Relaxed structures from a DFT study of Sn at the coincidence interface of Mo(110) with N-terminated TiN(111)

They can include metastable forms and reference structures, such as a clean host or a free molecule. Learned potentials proposed many of the starting structures, and made any amorphous part.

A slab (Mo82N52SnTi39), relaxed in r2SCAN with the first 40 atoms held:
174
Lattice="7.2762 2.5725 0 -1.819 12.8626 0 0 0 32.88" pbc="T T F"
Ti 1.447 0.794 12.41
Ti 2.827 3.326 12.444
Ti 5.783 3.336 12.438
Ti 1.125 11.125 12.406
Ti 4.052 11.103 12.439
Ti 2.544 13.684 12.387
Ti 5.472 13.695 12.376
Ti -0.108 3.313 12.483
Ti 4.223 5.902 12.506
Ti -0.28 8.522 12.495
Ti 5.615 8.504 12.55
Ti 1.272 5.947 12.568
Ti 2.655 8.497 12.605
N 1.364 2.379 13.618
N 4.292 2.438 13.577
N 1.12 12.862 13.637
N 5.439 15.36 13.578
N 2.763 4.922 13.72
N 5.657 4.893 13.733
N -0.326 10.363 13.742
N 4.077 12.933 13.737
N -0.099 4.889 13.768
N 4.308 7.502 13.803
N 2.532 10.395 13.789
N 5.403 10.395 13.829
N 1.118 7.726 13.937
Mo 1.327 3.854 15.044
Mo 4.039 3.883 15.068
Mo 5.771 6.43 15.09
Mo 2.882 6.502 15.072
Mo 1.113 11.383 15.127
Mo 5.624 13.909 15.115
Mo 2.06 1.147 15.241
Mo 6.667 3.719 15.226
Mo -0.511 8.806 15.199
Mo 3.935 11.397 15.161
Mo 2.918 13.994 15.183
Mo 0.17 6.25 15.302
Mo 4.79 8.903 15.285
Mo 2.164 9.014 15.379
N 1.363 2.516 6.519
N 4.303 2.508 6.507
N 5.698 5.094 6.539
N -0.302 10.194 6.533
N 1.09 12.778 6.503
N 4.032 12.771 6.515
N 5.425 15.36 6.5
N -0.176 5.085 6.577
N 2.76 5.092 6.558
N 1.23 7.635 6.587
N 4.165 7.645 6.587
N 2.635 10.193 6.556
N 5.572 10.198 6.574
Ti -0.105 1.63 7.283
Ti 2.834 1.625 7.273
Ti 1.299 4.21 7.331
Ti 4.235 4.208 7.304
Ti -0.384 11.911 7.28
Ti 2.557 11.912 7.298
Ti 5.498 11.915 7.321
Ti 3.952 14.485 7.274
Ti -0.234 6.781 7.385
Ti 2.703 6.784 7.379
Ti 5.639 6.786 7.36
Ti 1.163 9.346 7.351
Ti 4.104 9.349 7.372
N 1.432 0.797 8.808
N 2.819 3.379 8.85
N 5.766 3.375 8.823
N 1.159 11.055 8.846
N 2.554 13.647 8.806
N 5.497 13.635 8.82
N -0.118 3.372 8.877
N 1.288 5.933 8.917
N 4.218 5.938 8.902
N -0.245 8.485 8.9
N 2.692 8.491 8.92
N 5.625 8.498 8.922
N 4.093 11.053 8.874
Ti 1.373 2.464 9.947
Ti 5.439 15.339 9.949
Ti 4.322 2.474 9.951
Ti 5.705 5.049 9.969
Ti 2.761 5.055 10.001
Ti -0.303 10.201 9.984
Ti 2.643 10.196 10.018
Ti 5.591 10.205 10.05
Ti 1.105 12.768 9.954
Ti 4.034 12.773 9.964
Ti -0.167 5.066 10.06
Ti 1.249 7.634 10.096
Ti 4.177 7.643 10.089
N -0.066 1.633 11.197
N 2.874 1.64 11.174
N 4.273 4.203 11.227
N -0.345 11.934 11.176
N 2.589 11.936 11.208
N 5.525 11.935 11.243
N 3.994 14.505 11.169
N 1.329 4.204 11.273
N -0.211 6.778 11.333
N 2.729 6.773 11.337
N 5.67 6.769 11.3
N 1.194 9.359 11.296
N 4.12 9.354 11.33
Mo 2.982 2.507 17.343
Mo 5.732 2.492 17.338
Mo 0.262 2.514 17.374
Mo 2.101 5.076 17.384
Mo 4.808 5.094 17.378
Mo -0.624 12.755 17.377
Mo 2.094 12.762 17.412
Mo 4.816 12.761 17.425
Mo -0.648 5.051 17.469
Mo 1.176 7.63 17.497
Mo 3.908 7.62 17.477
Mo 0.253 10.209 17.457
Mo 2.999 10.229 17.517
Mo 5.718 10.214 17.486
Mo 2.083 1.212 19.616
Mo 1.196 3.772 19.636
Mo 3.925 3.773 19.625
Mo 6.645 3.776 19.621
Mo 5.736 6.341 19.645
Mo 2.977 14.072 19.64
Mo 0.281 6.342 19.675
Mo 3.011 6.344 19.663
Mo -0.648 8.931 19.682
Mo 2.082 8.928 19.695
Mo 4.815 8.93 19.705
Mo -1.58 11.508 19.654
Mo 1.153 11.511 19.663
Mo 3.893 11.508 19.676
Mo 0.258 2.495 21.852
Mo 2.989 2.502 21.863
Mo 5.717 2.491 21.893
Mo -0.636 5.053 21.879
Mo 2.095 5.06 21.874
Mo 4.82 5.056 21.872
Mo 1.175 7.63 21.891
Mo 3.915 7.631 21.883
Mo 0.262 10.22 21.889
Mo 2.976 10.218 21.911
Mo 5.733 10.205 21.877
Mo -0.649 12.782 21.894
Mo 2.086 12.812 21.863
Mo 4.815 12.786 21.873
Mo 2.041 1.3 24.095
Mo 1.164 3.787 24.1
Mo 3.9 3.779 24.126
Mo 6.615 3.783 24.11
Mo 0.269 6.343 24.133
Mo 2.993 6.344 24.122
Mo 5.715 6.349 24.125
Mo -0.618 8.927 24.123
Mo 2.106 8.895 24.145
Mo 4.83 8.91 24.108
Mo -1.563 11.504 24.139
Mo 4.014 11.486 24.118
Mo 3.007 14.084 24.127
Sn 1.292 11.638 24.386
Mo 5.774 2.53 26.216
Mo 2.955 2.565 26.208
Mo -0.638 5.046 26.235
Mo 4.827 5.075 26.238
Mo 3.078 10.08 26.244
Mo -0.746 12.802 26.206
Mo 0.284 2.484 26.276
Mo 2.113 5.036 26.264
Mo 1.127 7.596 26.269
Mo 3.87 7.653 26.291
Mo 0.105 10.041 26.316
Mo 5.67 10.166 26.313
Mo 4.867 12.688 26.255

A slab (Mo83N52SnTi39), relaxed in r2SCAN with the first 40 atoms held:
175
Lattice="7.2762 2.5725 0 -1.819 12.8626 0 0 0 32.88" pbc="T T F"
Ti 1.447 0.794 12.41
Ti 2.827 3.326 12.444
Ti 5.783 3.336 12.438
Ti 1.125 11.125 12.406
Ti 4.052 11.103 12.439
Ti 2.544 13.684 12.387
Ti 5.472 13.695 12.376
Ti -0.108 3.313 12.483
Ti 4.223 5.902 12.506
Ti -0.28 8.522 12.495
Ti 5.615 8.504 12.55
Ti 1.272 5.947 12.568
Ti 2.655 8.497 12.605
N 1.364 2.379 13.618
N 4.292 2.438 13.577
N 1.12 12.862 13.637
N 5.439 15.36 13.578
N 2.763 4.922 13.72
N 5.657 4.893 13.733
N -0.326 10.363 13.742
N 4.077 12.933 13.737
N -0.099 4.889 13.768
N 4.308 7.502 13.803
N 2.532 10.395 13.789
N 5.403 10.395 13.829
N 1.118 7.726 13.937
Mo 1.327 3.854 15.044
Mo 4.039 3.883 15.068
Mo 5.771 6.43 15.09
Mo 2.882 6.502 15.072
Mo 1.113 11.383 15.127
Mo 5.624 13.909 15.115
Mo 2.06 1.147 15.241
Mo 6.667 3.719 15.226
Mo -0.511 8.806 15.199
Mo 3.935 11.397 15.161
Mo 2.918 13.994 15.183
Mo 0.17 6.25 15.302
Mo 4.79 8.903 15.285
Mo 2.164 9.014 15.379
Sn -0.146 3.417 4.959
N 4.294 2.529 6.498
N 1.304 2.567 6.473
N -0.164 5.016 6.53
N 5.753 5.127 6.499
N -0.301 10.201 6.531
N 1.085 12.803 6.498
N 4.034 12.779 6.514
N 5.423 15.391 6.528
N 2.76 5.081 6.581
N 1.231 7.622 6.579
N 4.19 7.631 6.611
N 2.638 10.196 6.554
N 5.583 10.19 6.566
Ti 2.833 1.63 7.272
Ti 4.248 4.209 7.322
Ti -0.378 11.906 7.307
Ti 2.556 11.916 7.309
Ti 5.501 11.917 7.335
Ti 3.946 14.475 7.3
Ti -0.096 1.58 7.425
Ti -0.235 6.788 7.38
Ti 2.698 6.798 7.414
Ti 1.161 9.349 7.362
Ti 4.099 9.364 7.393
Ti 1.347 4.239 7.479
Ti 5.602 6.817 7.498
N 1.428 0.815 8.785
N 2.823 3.383 8.822
N 5.761 3.389 8.805
N 1.151 11.061 8.823
N 5.492 13.638 8.803
N 2.546 13.659 8.777
N -0.111 3.376 8.898
N 1.289 5.926 8.893
N 4.231 5.937 8.889
N -0.247 8.477 8.868
N 2.691 8.489 8.9
N 5.637 8.489 8.897
N 4.09 11.052 8.852
Ti 1.38 2.482 9.994
Ti 4.321 2.495 9.966
Ti 5.712 5.064 10.023
Ti -0.309 10.198 9.991
Ti 2.635 10.199 10.027
Ti 1.101 12.781 9.959
Ti 4.029 12.776 9.969
Ti 5.442 15.341 9.978
Ti -0.161 5.072 10.098
Ti 2.778 5.078 10.052
Ti 1.244 7.633 10.102
Ti 4.17 7.653 10.117
Ti 5.587 10.2 10.061
N -0.062 1.631 11.208
N 2.879 1.639 11.178
N 4.273 4.203 11.238
N -0.344 11.932 11.176
N 2.587 11.937 11.203
N 5.523 11.935 11.239
N 3.992 14.502 11.17
N 1.332 4.208 11.285
N -0.213 6.786 11.337
N 2.727 6.781 11.344
N 5.67 6.776 11.312
N 1.191 9.36 11.292
N 4.116 9.358 11.332
Mo 2.981 2.505 17.338
Mo 5.728 2.487 17.34
Mo 0.258 2.51 17.375
Mo 2.098 5.073 17.388
Mo 4.806 5.091 17.383
Mo -0.624 12.755 17.373
Mo 2.094 12.762 17.407
Mo 4.815 12.761 17.417
Mo -0.646 5.048 17.468
Mo 1.176 7.622 17.494
Mo 3.908 7.618 17.484
Mo 0.254 10.207 17.453
Mo 3 10.228 17.519
Mo 5.719 10.215 17.492
Mo 2.082 1.206 19.626
Mo 1.2 3.771 19.637
Mo 3.922 3.774 19.625
Mo 6.641 3.776 19.618
Mo 2.976 14.069 19.646
Mo 0.274 6.336 19.681
Mo 3.007 6.34 19.663
Mo 5.739 6.335 19.655
Mo -0.66 8.915 19.677
Mo 2.078 8.92 19.694
Mo 4.816 8.91 19.697
Mo -1.58 11.501 19.652
Mo 1.144 11.498 19.662
Mo 3.881 11.501 19.678
Mo 0.259 2.483 21.861
Mo 2.982 2.487 21.876
Mo 5.708 2.481 21.882
Mo 2.091 5.045 21.887
Mo -0.638 5.054 21.89
Mo 4.812 5.054 21.865
Mo 1.18 7.628 21.895
Mo 3.908 7.627 21.897
Mo 0.265 10.217 21.883
Mo 2.994 10.207 21.888
Mo 5.722 10.215 21.902
Mo -0.654 12.786 21.865
Mo 2.084 12.803 21.882
Mo 4.814 12.79 21.886
Mo 2.103 1.186 24.102
Mo 1.19 3.776 24.11
Mo 3.936 3.761 24.126
Mo 6.639 3.789 24.05
Mo 0.267 6.344 24.138
Mo 3.002 6.344 24.139
Mo 5.743 6.344 24.149
Mo -0.663 8.915 24.116
Mo 4.807 8.914 24.143
Mo -1.579 11.523 24.121
Mo 1.157 11.484 24.061
Mo 3.864 11.509 24.133
Mo 2.991 14.067 24.146
Mo 2.064 8.919 24.155
Mo 0.353 2.431 26.229
Mo 3.063 2.569 26.187
Mo 4.874 5.049 26.211
Mo 2.111 5.061 26.234
Mo 2.926 10.215 26.214
Mo 5.693 10.198 26.235
Mo 0.165 10.251 26.236
Mo 4.739 12.68 26.201
Mo -0.635 5.047 26.259
Mo 1.168 7.64 26.258
Mo 3.906 7.629 26.257
Mo 0.59 12.751 26.401
Mo 5.355 15.374 26.406

A slab (Mo83N52SnTi39), relaxed in r2SCAN with the first 40 atoms held:
175
Lattice="7.2762 2.5725 0 -1.819 12.8626 0 0 0 32.88" pbc="T T F"
Ti 1.447 0.794 12.41
Ti 2.827 3.326 12.444
Ti 5.783 3.336 12.438
Ti 1.125 11.125 12.406
Ti 4.052 11.103 12.439
Ti 2.544 13.684 12.387
Ti 5.472 13.695 12.376
Ti -0.108 3.313 12.483
Ti 4.223 5.902 12.506
Ti -0.28 8.522 12.495
Ti 5.615 8.504 12.55
Ti 1.272 5.947 12.568
Ti 2.655 8.497 12.605
N 1.364 2.379 13.618
N 4.292 2.438 13.577
N 1.12 12.862 13.637
N 5.439 15.36 13.578
N 2.763 4.922 13.72
N 5.657 4.893 13.733
N -0.326 10.363 13.742
N 4.077 12.933 13.737
N -0.099 4.889 13.768
N 4.308 7.502 13.803
N 2.532 10.395 13.789
N 5.403 10.395 13.829
N 1.118 7.726 13.937
Mo 1.327 3.854 15.044
Mo 4.039 3.883 15.068
Mo 5.771 6.43 15.09
Mo 2.882 6.502 15.072
Mo 1.113 11.383 15.127
Mo 5.624 13.909 15.115
Mo 2.06 1.147 15.241
Mo 6.667 3.719 15.226
Mo -0.511 8.806 15.199
Mo 3.935 11.397 15.161
Mo 2.918 13.994 15.183
Mo 0.17 6.25 15.302
Mo 4.79 8.903 15.285
Mo 2.164 9.014 15.379
Sn 1.16 11.006 4.947
N 1.38 2.498 6.511
N 4.308 2.485 6.498
N 5.705 5.086 6.537
N -0.242 10.219 6.497
N 2.583 10.231 6.508
N 1.115 12.69 6.459
N 4.038 12.752 6.541
N 5.457 15.338 6.528
N -0.171 5.083 6.573
N 2.766 5.089 6.554
N 1.231 7.658 6.61
N 4.163 7.659 6.578
N 5.569 10.209 6.562
Ti -0.105 1.636 7.309
Ti 2.837 1.615 7.264
Ti 1.307 4.202 7.342
Ti 4.237 4.2 7.316
Ti 5.517 11.908 7.339
Ti 3.953 14.491 7.312
Ti -0.236 6.761 7.406
Ti 2.713 6.77 7.399
Ti 5.643 6.78 7.369
Ti 4.111 9.344 7.365
Ti -0.417 11.937 7.426
Ti 1.176 9.287 7.497
Ti 2.612 11.93 7.452
N 1.448 0.78 8.784
N 2.822 3.364 8.82
N 5.768 3.364 8.803
N 4.092 11.061 8.845
N 2.557 13.639 8.788
N 5.51 13.629 8.811
N -0.117 3.361 8.851
N 1.284 5.931 8.896
N 4.214 5.938 8.877
N -0.25 8.497 8.877
N 2.687 8.507 8.892
N 5.618 8.506 8.887
N 1.167 11.056 8.87
Ti 1.371 2.462 9.959
Ti 4.321 2.479 9.962
Ti 2.756 5.049 10.01
Ti 5.7 5.053 9.983
Ti -0.296 10.205 10.03
Ti 1.113 12.775 9.995
Ti 4.054 12.787 10.002
Ti 5.436 15.356 9.982
Ti -0.171 5.063 10.063
Ti 1.246 7.622 10.12
Ti 4.17 7.644 10.094
Ti 2.65 10.199 10.056
Ti 5.591 10.206 10.063
N -0.068 1.637 11.199
N 2.874 1.645 11.178
N 4.27 4.204 11.224
N -0.345 11.938 11.19
N 2.595 11.938 11.22
N 3.991 14.509 11.177
N 1.325 4.202 11.267
N -0.215 6.775 11.334
N 2.73 6.769 11.335
N 5.668 6.769 11.295
N 1.198 9.356 11.304
N 4.122 9.351 11.333
N 5.529 11.932 11.253
Mo 2.981 2.506 17.337
Mo 5.729 2.488 17.34
Mo 0.258 2.511 17.374
Mo 2.099 5.074 17.389
Mo 4.807 5.091 17.383
Mo -0.623 12.755 17.373
Mo 2.095 12.762 17.406
Mo 4.815 12.762 17.417
Mo -0.645 5.048 17.469
Mo 1.177 7.623 17.494
Mo 3.908 7.618 17.484
Mo 0.255 10.207 17.453
Mo 3 10.228 17.519
Mo 5.719 10.215 17.492
Mo 2.083 1.206 19.626
Mo 1.2 3.771 19.638
Mo 3.922 3.774 19.625
Mo 6.642 3.776 19.618
Mo 2.977 14.069 19.645
Mo 0.275 6.337 19.681
Mo 3.008 6.34 19.664
Mo 5.74 6.336 19.655
Mo -0.659 8.916 19.677
Mo 2.079 8.92 19.694
Mo 4.817 8.911 19.697
Mo -1.579 11.501 19.652
Mo 1.145 11.498 19.662
Mo 3.882 11.502 19.678
Mo 0.26 2.484 21.861
Mo 2.982 2.488 21.876
Mo 5.709 2.482 21.882
Mo 2.092 5.046 21.887
Mo -0.637 5.055 21.89
Mo 4.813 5.055 21.865
Mo 1.181 7.628 21.895
Mo 3.909 7.628 21.897
Mo 0.267 10.218 21.883
Mo 2.995 10.208 21.888
Mo 5.723 10.216 21.902
Mo -0.653 12.787 21.864
Mo 2.085 12.804 21.881
Mo 4.815 12.791 21.886
Mo 6.64 3.79 24.05
Mo 2.104 1.187 24.102
Mo 1.192 3.777 24.11
Mo 3.938 3.762 24.126
Mo 0.269 6.345 24.138
Mo 3.003 6.346 24.139
Mo 5.745 6.345 24.149
Mo -0.661 8.916 24.115
Mo 4.808 8.915 24.143
Mo -1.578 11.523 24.12
Mo 1.159 11.485 24.061
Mo 3.865 11.51 24.133
Mo 2.992 14.068 24.146
Mo 2.065 8.92 24.155
Mo 0.356 2.434 26.229
Mo 3.065 2.572 26.187
Mo 2.113 5.063 26.234
Mo 4.877 5.052 26.21
Mo 2.928 10.216 26.213
Mo 5.694 10.2 26.235
Mo 0.166 10.254 26.235
Mo 4.741 12.684 26.2
Mo -0.633 5.049 26.259
Mo 1.17 7.641 26.257
Mo 3.908 7.631 26.257
Mo 0.595 12.754 26.401
Mo 5.361 15.377 26.405

A slab (Mo83N52SnTi39), relaxed in r2SCAN with the first 40 atoms held:
175
Lattice="7.2762 2.5725 0 -1.819 12.8626 0 0 0 32.88" pbc="T T F"
Ti 1.447 0.794 12.41
Ti 2.827 3.326 12.444
Ti 5.783 3.336 12.438
Ti 1.125 11.125 12.406
Ti 4.052 11.103 12.439
Ti 2.544 13.684 12.387
Ti 5.472 13.695 12.376
Ti -0.108 3.313 12.483
Ti 4.223 5.902 12.506
Ti -0.28 8.522 12.495
Ti 5.615 8.504 12.55
Ti 1.272 5.947 12.568
Ti 2.655 8.497 12.605
N 1.364 2.379 13.618
N 4.292 2.438 13.577
N 1.12 12.862 13.637
N 5.439 15.36 13.578
N 2.763 4.922 13.72
N 5.657 4.893 13.733
N -0.326 10.363 13.742
N 4.077 12.933 13.737
N -0.099 4.889 13.768
N 4.308 7.502 13.803
N 2.532 10.395 13.789
N 5.403 10.395 13.829
N 1.118 7.726 13.937
Mo 1.327 3.854 15.044
Mo 4.039 3.883 15.068
Mo 5.771 6.43 15.09
Mo 2.882 6.502 15.072
Mo 1.113 11.383 15.127
Mo 5.624 13.909 15.115
Mo 2.06 1.147 15.241
Mo 6.667 3.719 15.226
Mo -0.511 8.806 15.199
Mo 3.935 11.397 15.161
Mo 2.918 13.994 15.183
Mo 0.17 6.25 15.302
Mo 4.79 8.903 15.285
Mo 2.164 9.014 15.379
Sn 1.416 0.792 4.922
N 1.383 2.435 6.468
N 4.308 2.496 6.531
N 2.763 5.074 6.548
N 2.632 10.214 6.548
N -1.793 12.82 6.463
N 1.034 12.829 6.455
N 4.027 12.788 6.506
N -0.162 5.072 6.567
N 5.727 5.077 6.562
N 1.234 7.638 6.583
N 4.169 7.643 6.585
N -0.303 10.223 6.559
N 5.575 10.203 6.572
Ti 1.303 4.206 7.319
Ti 4.234 4.218 7.341
Ti 2.559 11.915 7.289
Ti 5.495 11.901 7.346
Ti 3.968 14.485 7.296
Ti -0.14 1.66 7.429
Ti 2.886 1.652 7.432
Ti -0.229 6.779 7.395
Ti 2.703 6.782 7.389
Ti 5.638 6.798 7.382
Ti 1.171 9.337 7.374
Ti 4.105 9.349 7.382
Ti -0.372 11.861 7.426
N 1.439 0.799 8.831
N -0.104 3.355 8.849
N 2.824 3.367 8.823
N 5.779 3.368 8.811
N 1.151 11.076 8.821
N 4.084 11.066 8.844
N 5.49 13.65 8.804
N 2.556 13.652 8.78
N 1.287 5.921 8.886
N 4.219 5.931 8.881
N -0.25 8.488 8.878
N 2.684 8.497 8.894
N 5.624 8.493 8.895
Ti 1.377 2.478 9.996
Ti 4.339 2.501 9.993
Ti 2.758 5.057 10.014
Ti 5.698 5.068 10.01
Ti -0.303 10.191 10.016
Ti 2.636 10.2 10.024
Ti 1.112 12.782 9.987
Ti 4.034 12.783 9.975
Ti 5.446 15.357 9.991
Ti -0.17 5.061 10.063
Ti 1.242 7.629 10.097
Ti 4.17 7.644 10.096
Ti 5.586 10.2 10.058
N -0.067 1.638 11.211
N 2.879 1.643 11.186
N 4.269 4.208 11.235
N -0.341 11.934 11.187
N 2.593 11.934 11.21
N 5.524 11.932 11.243
N 3.995 14.502 11.18
N 1.328 4.209 11.275
N -0.215 6.778 11.329
N 2.726 6.774 11.333
N 5.669 6.775 11.3
N 1.195 9.356 11.293
N 4.115 9.354 11.325
Mo 2.98 2.505 17.337
Mo 5.728 2.488 17.34
Mo 0.257 2.511 17.374
Mo 2.098 5.073 17.388
Mo 4.806 5.09 17.383
Mo -0.624 12.754 17.373
Mo 2.094 12.762 17.407
Mo 4.815 12.761 17.417
Mo -0.646 5.047 17.469
Mo 1.176 7.622 17.494
Mo 3.908 7.618 17.485
Mo 0.254 10.207 17.453
Mo 2.999 10.228 17.519
Mo 5.719 10.215 17.492
Mo 2.082 1.205 19.626
Mo 1.2 3.77 19.637
Mo 3.922 3.774 19.625
Mo 6.641 3.776 19.618
Mo 2.976 14.069 19.646
Mo 0.274 6.336 19.682
Mo 3.007 6.34 19.663
Mo 5.739 6.335 19.655
Mo -0.66 8.915 19.678
Mo 2.077 8.919 19.695
Mo 4.816 8.91 19.697
Mo -1.58 11.5 19.652
Mo 1.144 11.498 19.662
Mo 3.881 11.501 19.678
Mo 0.259 2.482 21.861
Mo 2.981 2.487 21.876
Mo 5.707 2.481 21.882
Mo 2.091 5.045 21.887
Mo -0.639 5.054 21.89
Mo 4.812 5.054 21.865
Mo 1.179 7.627 21.895
Mo 3.908 7.627 21.897
Mo 0.265 10.217 21.883
Mo 2.993 10.207 21.888
Mo 5.722 10.215 21.902
Mo -0.654 12.786 21.865
Mo 2.084 12.803 21.882
Mo 4.814 12.79 21.886
Mo 2.103 1.186 24.102
Mo 1.19 3.776 24.11
Mo 3.936 3.761 24.126
Mo 6.639 3.789 24.051
Mo 0.267 6.344 24.138
Mo 3.001 6.344 24.139
Mo 5.743 6.344 24.149
Mo -0.663 8.914 24.116
Mo 4.806 8.914 24.144
Mo -1.579 11.523 24.121
Mo 1.157 11.484 24.061
Mo 3.864 11.509 24.133
Mo 2.991 14.067 24.146
Mo 2.063 8.918 24.155
Mo 0.353 2.431 26.229
Mo 3.063 2.569 26.187
Mo 4.874 5.049 26.211
Mo 2.111 5.061 26.234
Mo 2.925 10.214 26.214
Mo 5.692 10.198 26.235
Mo 0.164 10.251 26.236
Mo 4.738 12.68 26.201
Mo -0.635 5.047 26.259
Mo 1.168 7.639 26.258
Mo 3.906 7.629 26.257
Mo 0.59 12.751 26.401
Mo 5.355 15.373 26.406

A slab (Mo82N52SnTi39), relaxed in r2SCAN with the first 40 atoms held:
174
Lattice="7.2762 2.5725 0 -1.819 12.8626 0 0 0 32.88" pbc="T T F"
Ti 1.447 0.794 12.41
Ti 2.827 3.326 12.444
Ti 5.783 3.336 12.438
Ti 1.125 11.125 12.406
Ti 4.052 11.103 12.439
Ti 2.544 13.684 12.387
Ti 5.472 13.695 12.376
Ti -0.108 3.313 12.483
Ti 4.223 5.902 12.506
Ti -0.28 8.522 12.495
Ti 5.615 8.504 12.55
Ti 1.272 5.947 12.568
Ti 2.655 8.497 12.605
N 1.364 2.379 13.618
N 4.292 2.438 13.577
N 1.12 12.862 13.637
N 5.439 15.36 13.578
N 2.763 4.922 13.72
N 5.657 4.893 13.733
N -0.326 10.363 13.742
N 4.077 12.933 13.737
N -0.099 4.889 13.768
N 4.308 7.502 13.803
N 2.532 10.395 13.789
N 5.403 10.395 13.829
N 1.118 7.726 13.937
Mo 1.327 3.854 15.044
Mo 4.039 3.883 15.068
Mo 5.771 6.43 15.09
Mo 2.882 6.502 15.072
Mo 1.113 11.383 15.127
Mo 5.624 13.909 15.115
Mo 2.06 1.147 15.241
Mo 6.667 3.719 15.226
Mo -0.511 8.806 15.199
Mo 3.935 11.397 15.161
Mo 2.918 13.994 15.183
Mo 0.17 6.25 15.302
Mo 4.79 8.903 15.285
Mo 2.164 9.014 15.379
N 1.363 2.516 6.519
N 4.303 2.508 6.507
N 5.698 5.094 6.538
N -0.302 10.194 6.533
N 1.09 12.778 6.503
N 4.033 12.771 6.515
N 5.425 15.36 6.5
N -0.176 5.085 6.577
N 2.761 5.092 6.558
N 1.231 7.635 6.587
N 4.165 7.645 6.587
N 2.636 10.193 6.555
N 5.572 10.198 6.574
Ti -0.104 1.63 7.283
Ti 2.834 1.625 7.273
Ti 1.299 4.21 7.331
Ti 4.235 4.208 7.304
Ti -0.384 11.912 7.28
Ti 2.557 11.912 7.297
Ti 5.499 11.915 7.321
Ti 3.953 14.485 7.274
Ti -0.235 6.782 7.384
Ti 2.702 6.784 7.379
Ti 5.639 6.787 7.36
Ti 1.163 9.346 7.35
Ti 4.104 9.35 7.372
N 1.432 0.797 8.807
N 2.82 3.378 8.849
N 5.766 3.375 8.822
N 1.159 11.055 8.845
N 2.554 13.647 8.806
N 5.497 13.635 8.82
N -0.118 3.372 8.877
N 1.287 5.933 8.917
N 4.218 5.938 8.902
N -0.246 8.485 8.899
N 2.691 8.492 8.92
N 5.625 8.498 8.921
N 4.093 11.053 8.873
Ti 1.372 2.464 9.946
Ti 5.439 15.339 9.95
Ti 4.321 2.474 9.951
Ti 5.705 5.048 9.968
Ti 2.76 5.055 10.002
Ti -0.304 10.202 9.985
Ti 2.642 10.196 10.017
Ti 5.59 10.205 10.049
Ti 1.105 12.769 9.954
Ti 4.034 12.773 9.964
Ti -0.167 5.067 10.06
Ti 1.248 7.635 10.095
Ti 4.176 7.643 10.088
N -0.066 1.634 11.197
N 2.874 1.64 11.173
N 4.272 4.204 11.227
N -0.345 11.934 11.176
N 2.589 11.936 11.207
N 5.526 11.935 11.243
N 3.993 14.505 11.169
N 1.329 4.203 11.272
N -0.211 6.778 11.333
N 2.729 6.773 11.337
N 5.67 6.769 11.3
N 1.194 9.359 11.295
N 4.12 9.353 11.33
Mo 2.981 2.505 17.34
Mo 5.727 2.488 17.338
Mo 0.259 2.511 17.376
Mo 2.1 5.071 17.385
Mo 4.805 5.092 17.384
Mo -0.626 12.753 17.375
Mo 2.093 12.761 17.405
Mo 4.814 12.76 17.418
Mo -0.648 5.049 17.47
Mo 1.172 7.622 17.494
Mo 3.906 7.617 17.485
Mo 0.253 10.206 17.452
Mo 2.996 10.227 17.519
Mo 5.716 10.215 17.49
Mo 2.083 1.203 19.624
Mo 1.198 3.767 19.636
Mo 3.921 3.772 19.623
Mo 6.639 3.774 19.617
Mo -1.581 11.503 19.648
Mo 2.975 14.062 19.646
Mo 0.271 6.33 19.675
Mo 3 6.343 19.666
Mo 5.735 6.333 19.654
Mo -0.663 8.914 19.681
Mo 2.073 8.919 19.7
Mo 4.812 8.909 19.696
Mo 1.142 11.495 19.666
Mo 3.878 11.498 19.681
Mo 0.258 2.479 21.849
Mo 2.98 2.483 21.873
Mo 5.7 2.474 21.88
Mo 2.088 5.045 21.885
Mo -0.641 5.058 21.892
Mo 4.809 5.051 21.861
Mo 1.173 7.628 21.902
Mo 3.905 7.625 21.895
Mo 0.262 10.218 21.896
Mo 2.988 10.201 21.878
Mo 5.724 10.209 21.892
Mo -0.655 12.778 21.87
Mo 2.074 12.795 21.883
Mo 4.807 12.785 21.88
Mo 6.634 3.792 24.05
Mo 2.098 1.191 24.087
Mo 1.188 3.773 24.095
Mo 3.929 3.758 24.131
Mo 0.274 6.35 24.147
Mo 2.999 6.339 24.133
Mo 5.749 6.335 24.132
Mo -0.694 8.91 24.113
Mo 2.044 8.903 24.147
Mo 4.783 8.912 24.145
Mo -1.588 11.532 24.115
Mo 1.172 11.463 24.105
Mo 3.865 11.499 24.089
Mo 2.987 14.077 24.137
Mo 0.321 2.425 26.217
Mo 3.006 2.558 26.189
Mo -0.601 5.042 26.245
Mo 2.117 5.048 26.242
Mo 4.835 5.046 26.225
Mo 3.982 7.578 26.246
Mo -0.062 10.229 26.232
Mo 5.682 10.174 26.213
Mo 4.652 12.646 26.218
Mo 1.197 7.666 26.268
Mo 0.471 12.732 26.402
Mo 5.26 15.343 26.41
Sn 2.772 10.325 26.693
